strontium gallium tantalate (I4/m, No. 87), (100) facet, film 8.3 angstroms in thickness; HSE03; calculated smallest direct gap 4.255 eV